Simulation summary

Experiment gives unstrained CaTiO3 (Pnma) a band gap of 3.49 eV. Calculations on CaTiO₃ in Pm3̄m, #221 (at the lattice parameters of PbTiO₃) with HSEsol yield a calculated energy gap of 3.1 eV.

Calculations on cubic perovskite CaHfO₃ (2 GPa) with PBE yield a calculated energy gap of 3.7 eV.

In experiments on Ge2Sb2Te5 (P-3m1), the optical gap is 0.5 eV (hexagonal). Calculations on hexagonal Ge₂Sb₂Te₅ with PBE0@PBE (remark: doubtful: the k-points may have missed a band edge, or a crossing of bands) yield a calculated energy gap of 1.0 eV.

Calculations on Na₂CaSnO₄ in C2/m, #12 (under biaxial strain of +1.6% in the (010) plane, other dimensions fixed) with HSE06@PBE yield a calculated energy gap of 3.6 eV.

Calculations on GeSiC₂ in P6₃mc, #186 (at the lattice parameters of TiSiC₂) with HSE03 yield a calculated energy gap of 2.6 eV.

With PBEsol, we obtain for SnGeTe₂ in R3̄m, #166 (+2% biaxial strain parallel to (112̄0)) a calculated energy gap of 0.0 eV.

Calculations on GeSi₂O₆ in C222, #21 (+1.6% strain applied along the [001] axis) with PBE0@PBE yield a calculated energy gap of 7.1 eV.

In the lab, ScYO3 (phase not stated) shows a band gap of 5.8 eV (film, co-sputtered on Ge). Calculations on ScYO₃ in R32, #155 with HSE06 yield a calculated energy gap of 6.1 eV.

Calculations on Pd3Mg3Al2 in Pmm2 (on the lattice of Pd3Cd3Al2) with r2SCAN yield a calculated energy gap of 0.0 eV.

Calculations on CuGaSTe in I2₁2₁2₁, #24 with HSEsol yield a calculated energy gap of 1.1 eV.

With PBE, we obtain for CoAu2Cu3 in P2/m (+1% biaxial strain in the (001) plane) a calculated energy gap of 0.0 eV.

With PBEsol, we obtain for CdZn₆O₇ in Imm2, #44 (+2.4% biaxial strain parallel to (010)) a calculated energy gap of 0.2 eV.